{"formula": "intermetallic CoNi3In4", "sg": "Im-3m, No. 229", "xc": "HSE06", "net magnetization [μB per atom]": 0.2}
{"formula": "PtNiTe4 (platinum nickel telluride)", "sg": "P2/m, No. 10", "xc": "vdW-DF-cx", "formation energy per atom [eV per atom]": -0.3}
{"formula": "Lu2O3", "sg": "Pnma", "xc": "B3LYP+SOC", "theoretical direct gap Eg,dir [eV]": 4.783, "measured": "Lu2O3 (cubic, Ia-3): band gap 5.8 eV"}
{"formula": "CaSc2AlO (calcium scandium aluminum oxide)", "sg": "P4/mmm, No. 123", "xc": "HSE12s", "incompressibility [GPa]": 88}
{"formula": "Mg2Si2PSb2As", "sg": "C2", "xc": "PBEsol", "incompressibility [GPa]": 54}
{"formula": "TiSi3C4", "sg": "P-4m2, No. 115", "xc": "PET-MAD-S 1.6 (machine-learned potential)", "average volume per atom [Å³ per atom]": 11}
{"formula": "wurtzite MgSe", "sg": "P63mc, No. 186", "case": "+3.6% (11-20) biaxial strain, out-of-plane dimension fixed", "xc": "r2SCAN", "nearest-neighbor distance averaged over all atoms [angstrom]": 2.623, "shortest bond length from Se to its first coordination sphere [angstrom]": 2.623, "longest center-to-vertex distance in the Se coordination polyhedron [angstrom]": 2.648}
{"formula": "MgPSe2Br", "sg": "C2/m, No. 12", "xc": "PBEsol", "incompressibility [GPa]": 27}
{"formula": "VSe (vanadium selenide)", "sg": "P63/mmc, No. 194", "case": "uniaxial strain ∥ [0001]: +2%, transverse dimensions constant", "xc": "PBEsol", "remark": "not the ground state; without LO-TO splitting", "highest phonon wavenumber at q = 0 (without LO–TO splitting) [1/cm]": 244}
{"formula": "ordered CdBeS1.5Se0.5", "sg": "Amm2, No. 38", "case": "at 2.5 gigapascals", "xc": "r2SCAN", "theoretical energy gap [eV]": 2.1}
{"formula": "SiC2N4", "sg": "Pn-3m, No. 224", "case": "at 2 gigapascals", "xc": "r2SCAN", "low-frequency dielectric constant": 4}
{"formula": "intermetallic Al2RuGa3", "sg": "R-3m, No. 166", "xc": "PBEsol", "theoretical energy gap [eV]": 0.0}
{"formula": "ordered Cd0.2Mg0.8S0.2Se0.8", "sg": "I-4m2, No. 119", "xc": "PBEsol", "average volume per atom [Å³ per atom]": 26}
{"formula": "tetragonal SiS2", "sg": "I-42d", "case": "+0.8% biaxial strain in the (001) plane", "xc": "PBEsol", "lowest zone-center optical phonon frequency (negative if imaginary) [1/cm]": 114.3, "κl,avg (300 K) [W/(m·K)]": 10.87, "κL perpendicular to c at 300 K [W/(m·K)]": 10.05, "lattice thermal conductivity in the c direction at 300 K [W/(m·K)]": 12.52, "average κL at 300 K (isotopically pure) [W/(m·K)]": 11.04}
{"formula": "CaSb2S3O", "sg": "Cm", "xc": "PBEsol", "mass per unit volume [g/cc]": 3.906, "nearest-neighbor distance averaged over all atoms [angstrom]": 2.356, "lattice parameter along the a axis [angstrom]": 11.88, "cell length b [angstrom]": 3.830, "c [angstrom]": 8.543, "β (conventional cell) [deg]": 120.0}
{"formula": "TaVN2", "sg": "P31m", "xc": "PBEsol", "mass per unit volume [g/cc]": 10.60, "nearest-neighbor distance averaged over all atoms [angstrom]": 2.002, "lattice parameter along the a axis [angstrom]": 5.044, "c [angstrom]": 5.544, "average distance from the V site to its first coordination shell [angstrom]": 2.025}